Simulation summary

When the B_{Al}-C_{N} complex in aluminum nitride (AlN) (charge +2, spin 1/2, about Cs symmetry, nucleus: Al with 4 N at 1.86 to 2.02 Å, 3.13 Å from the atom with the most spin, mean of 2 alike) is calculated with HSE06 (remark: the isotropic part lacks core polarization), the principal ²⁷Al hyperfine coupling of smallest magnitude is 30.3 MHz, the intermediate-magnitude principal value of the ²⁷Al hyperfine tensor is 30.4 MHz and the largest-magnitude principal component of A(²⁷Al) is 40.4 MHz.